DFT results

Formula & Case & Theory & Remark & Dilute-gas permeability at 25 °C (log10 of the value in mol/(m s Pa), median of 5 cells) & Dilute-gas permeability at 200 °C (log10 of the value in mol/(m s Pa), median of 5 cells) & Dilute-gas permeability at 400 °C (log10 of the value in mol/(m s Pa), median of 5 cells) & Dilute-gas permeability at 900 °C (log10 of the value in mol/(m s Pa), median of 5 cells) \\
\hline
compacted SiO$_2$ glass & one CO molecule & transition-state theory on r2SCAN on r2SCAN+rVV10 geometries & not checked against measurements; the glass is a bond-switching model; uncertain by an order of magnitude or more; a real film may be far more permeable & -53.4 & -39.6 & -32.5 & -25.2 \\